Computed values

Within DFT (PBEsol), cesium tin iodide (CsSnI$_{3}$) [I4/mcm, no. 140] is found to have a ΔH$_{f}$ of -1.14 eV/atom.
Within PET-MAD-S 1.6 (machine-learned potential), Sr3SbBr3 [Pm-3m] is found to have a ΔH$_{f}$ of -2.14 eV/atom.
ordered GaP$_{0.6}$As$_{0.4}$ [I$\bar{4}$m2, no. 119] was studied in DFT (LDA), where its ΔH$_{f}$ equals -0.38 eV/atom.
Mg2ZnIn [Cmmm] was studied in DFT (r2SCAN), where its ΔH$_{f}$ equals -0.05 eV/atom.